## lanthanum iron antimonide (La₄Fe₃Sb₈) in P4̄m2
GGA-PBE results
largest spin moment on one atom: 2.740 μB

## ordered Sn₀.₅Si₀.₅O₂ in P6₃mc
SCAN results
remark: doubtful
hole mass (harmonic mean over directions): 2.820 m_e

## potassium copper chromium oxide (K₃CuCr₂O₈) in P3̄m1
r²SCAN results
mean electron effective mass: 2.40 m_e

## GeSi6C in Pm, +1.6% uniaxial strain along [010]
MACE-MPA-0 (machine-learned potential) results
energy relative to the unstrained cell: 1.211 meV/atom
uniaxial stress, positive in tension: 1.397 GPa

## Sc₂AsPO₈ in I4̄m2
r²SCAN results
remark: doubtful
mean electron effective mass: 0.89 m_e

## Ti18Fe5Sn4 in Pm
GGA-PBE results
largest spin moment on one atom: 0.000 μB

## Sc₂Al₂BN₅ in R3m
PET-MAD-S 1.6 (machine-learned potential) results
volume: 11.2 Å³/atom

## ordered Mg₀.₅Cd₀.₅Cl₂, 2D sheet, +0.75% biaxial strain in its plane
HSE06@PBE results
theoretical smallest direct gap: 5.744 eV

## ordered MoS₀.₂₅Se₁.₅Te₀.₂₅ in Pm
PBE+D3(BJ) results
shortest distance from S to its first shell of neighbours: 2.397 Å
longest distance from S to its first shell of neighbours: 2.412 Å

## strontium lead rhodium oxide (SrPbRhO₄) in I4mm
MACE-MPA-0 (machine-learned potential) results
remark: without LO-TO splitting
highest zone-center phonon frequency: 556 cm-1

## ZnSnO3 in R32
rigid-ion Morse (force field) results
volume: 11.1 Å³/atom

## NbCo₂Pt intermetallic in P4/mmm, +1% uniaxial strain along [110]
GGA-PBEsol results
lattice constant a: 3.804 Å
lattice constant c: 3.567 Å
density: 13.06 g/cm³
mean distance to the nearest neighbour: 2.607 Å
shortest distance from Pt to its first shell of neighbours: 2.607 Å
longest distance from Pt to its first shell of neighbours: 2.705 Å